First-principles data

formula  case  theory  Bader charge of Ti (ground state) [e]  Bader charge of Ti (with the core hole, counting its charge) [e]
bare TiN(100)  surface Ti atom (bonded to 5 N, and to C of the adsorbate; 0.1 Å below the adsorbate-free surface's top heavy atom) beside intact adsorbed AlEt3, coverage 0.86 per nm²  r2SCAN on r2SCAN+rVV10 geometries  1.81  1.43